First-principles data

Compound	Theory	Remark	n-type Schottky barrier [eV]	p-type Schottky barrier [eV]
PtSi/Si(001) contact, with Ti segregated at the interface	r2SCAN with HSE06 band edges	this method failed its lab check	0.54	0.58
Pm-3m Ti3AlN(100) on I41/amd ZrSiO4(110)	r2SCAN+rVV10 with HSE06 band edges	this method failed a lab check: a barrier's change between two metals on one substrate	1.33	5.16